HISS predicts that HfZr2Co3 (P-3m1, #164) (remark: doubtful) has a max. atomic spin moment m_s of 1.693 μ_B. rVV10 gives a substitutional Se impurity at the Te site in TeI4 (tellurium tetraiodide) (P-1, #2) (1 in 6) a computed largest E_g near the Fermi energy of 0.932 eV and a computed HOMO-LUMO energy gap ΔE_HL of 0.932 eV. r2SCAN predicts that a neutral Ag monovacancy (site 3 of 3) in Au4Ag3Bi (Pmma, #51) (32-atom cell) (remark: doubtful) has an electronic DOS in a window of about ±0.4 eV centered on the Fermi energy of 0.269 states/eV per atom. r2SCAN predicts that the (100) surface of IrSnSe (P21/c) (11.8 Å film) has an ionization potential (IP) of 4.33 eV. HSE06 gives a neutral As monovacancy (site 6 of 8) in ordered In0.75Al0.25As (R3m, #160) (48-atom cell) (remark: doubtful: the moment doesn't fit the electron count, so bands are partly filled on this k-mesh) a computed largest E_g near the Fermi energy of 0.391 eV, a computed HOMO-LUMO energy gap ΔE_HL of 0.000 eV, a total spin moment m_s of the cell of 0.501 μ_B and a max. atomic spin moment m_s of 0.086 μ_B. r²SCAN+SOC predicts that a substitutional Pb impurity at the Ti site (site 2 of 2) in D024 TiPd3 (1 in 12) (remark: doubtful: it includes the strain energy of another functional's geometry) has an energy of substitution of 1.59 eV. PBEsol predicts that a (100)-oriented slab of Sc4Ga2O (about 8 Å thick (on the ordered crystal's own axes)) has a unit cell dimension a of 4.176 Å, a b of 14.45 Å, an average nearest-neighbor distance of 2.382 Å and a distance between the outermost atomic planes of 6.532 Å. AM05 gives a substitutional Au impurity at the Pt site in BaPtN (P42/mmc, #131) (1 in 8) (remark: doubtful: it includes the strain energy of another functional's geometry) an energy of substitution of 1.19 eV. HISS gives a substitutional Zr impurity at the Y site in Y2IrNi (Fm-3m, #225) (1 in 16) an electronic DOS in a window of about ±0.4 eV centered on the Fermi energy of 0.409 states/eV per atom. r2SCAN predicts that a substitutional Pb impurity (site 1 of 2) in ST12 germanium (1 in 48) has an energy of substitution of 0.87 eV. HSE06 gives InAl2P3 (Cc, #9) a volume per atom of 22.1 Å³/atom. r2SCAN gives the (11-20) surface of PtCu4Ga (P-3m1) (6.2 Å film) an electronic DOS in a window of about ±0.2 eV centered on the Fermi energy of 0.351 states/eV per atom. HSE06+D3 gives Al3B5N5P3 (P1, #1) a computed largest E_g near the Fermi energy of 1.578 eV and a computed HOMO-LUMO energy gap ΔE_HL of 1.578 eV. HSE12s gives the (101) facet of Fe2PtPdNi2 (P4/mmm, #123) (10.2 Å film) (remark: doubtful: the run may have ended in a false, metastable or unconverged electronic or spin state) a magnetic moment of 1.54 Bohr magnetons per atom. r²SCAN+SOC gives a neutral Si-on-Rh antisite defect in TiRh2Si (I4/mmm, #139) (32-atom cell) an electronic DOS in a window of about ±0.4 eV centered on the Fermi energy of 0.486 states/eV per atom. HSE06 gives the (100) surface of KLi2F3 (I4/mmm) (7.5 Å film) a computed direct band gap of 7.910 eV.